DFT results

Q: What does HSE06 give for interstitial O near the interface of SiO2 on the polar faces of 4H-SiC (2.2 Å into the 4H-SiC from interface 2, the C face, (000-1), of 4H-SiC against SiO2, bonded to 3 Si at charge +2, bonded to 1 C + 2 Si at charge -2) (remark: one site in one model; a metastable level; involves a charge that breaks a bond of the interface's own; this method missed its lab check)?
A: The transition level above valence band of 4H-SiC (0/-1) is 2.98 eV, the transition level below conduction band of 4H-SiC (0/-1) is 0.15 eV, the transition level above valence band of amorphous SiO2 (0/-1) is 5.36 eV, the transition level below conduction band of amorphous SiO2 (0/-1) is 2.11 eV, the transition level above valence band of 4H-SiC (-1/-2) is 2.96 eV and the transition level below conduction band of 4H-SiC (-1/-2) is 0.17 eV.

Task: estimate the r2SCAN result for C_i near the Al₂O₃/4H-SiC(0001) interface (d = 0.6 Å into a-Al₂O₃, interface 2 (4H-SiC C face, (0001̄)), 1C+1O bonded at charge +2, 1Al+1C+1O bonded at charge -4) (remark: one site in one model; a metastable level in HSE06; the same calculation in HSE06 missed its lab check).
Answer: transition level above valence band of 4H-SiC (+2/+1) 0.34 eV